monoclinic ZrO2(-111) hydroxylated to 4.5 bridged OH groups/nm², surface Zr atom (bonded to 6 O, and to O of the adsorbate; 1.5 Å below the adsorbate-free surface's top heavy atom) beside intact adsorbed acetic acid, at a coverage of 0.75/nm²
functional: r²SCAN on r²SCAN+rVV10 geometries
remark: at best metastable, as a reacted form is lower; a bond of the surface opens
Bader charge on Zr in the ground state: 2.69 e
net Bader charge of the core-ionized zirconium atom, core-hole charge included: 2.75 e